DFT results

TiIn2AlO6 in R3 by DFT-LDA => D(E) averaged from about 0.2 eV below to about 0.2 eV above EF 0.517 states/eV per atom, spin polarisation of the electronic states near the Fermi level 88.75 %, maximum site-projected spin moment 0.669 μB
AuNi2InSb in P3m1, #156 by r2SCAN+rVV10 => D(E) averaged from about 0.2 eV below to about 0.2 eV above EF 0.380 states/eV per atom
Co2Rh2NiAg in Amm2, #38 by BEEF-vdW => D(E) averaged from about 0.2 eV below to about 0.2 eV above EF 1.165 states/eV per atom, spin polarisation of the electronic states near the Fermi level -44.28 %, maximum site-projected spin moment 1.883 μB
Sc4CoAu2Ga in R-3m, #166 by r2SCAN+rVV10 => D(E) averaged from about 0.2 eV below to about 0.2 eV above EF 0.613 states/eV per atom
Co3Sn2 in P4/mmm, #123 by DFT (PBEsol) (remark: doubtful) => D(E) averaged from about 0.2 eV below to about 0.2 eV above EF 1.211 states/eV per atom, spin polarisation of the electronic states near the Fermi level -60.77 %
TaIr2 in Fd-3m by LDA (VWN) => D(E) averaged from about 0.2 eV below to about 0.2 eV above EF 1.197 states/eV per atom
Zr4MoN4 in I4/m, #87 by MS-PBEl => D(E) averaged from about 0.2 eV below to about 0.2 eV above EF 0.224 states/eV per atom
W7Ni in Im-3m, #229 by hybrid DFT (HSE06) => D(E) averaged from about 0.2 eV below to about 0.2 eV above EF 0.299 states/eV per atom
AuAl in P21/m, +1.5% uniaxial strain along [001] by DFT (PBEsol) => D(E) averaged from about 0.2 eV below to about 0.2 eV above EF 0.236 states/eV per atom, uniaxial tensile stress (negative in compression) 2.018 GPa
W2MnTe4Se2 in P3m1, #156 by hybrid DFT (HSE06) (remark: not the ground state) => D(E) averaged from about 0.2 eV below to about 0.2 eV above EF 0.089 states/eV per atom, spin polarisation of the electronic states near the Fermi level 92.94 %, maximum site-projected spin moment 3.984 μB
Au5Ge in C2/m, #12, in the Pt5Ge lattice by DFT (PBEsol) => D(E) averaged from about 0.2 eV below to about 0.2 eV above EF 0.336 states/eV per atom
Sn3S4Te2 in P3m1, #156, (0001)-plane biaxial strain: +2% by HSE06+D3(BJ) => D(E) averaged from about 0.2 eV below to about 0.2 eV above EF 0.082 states/eV per atom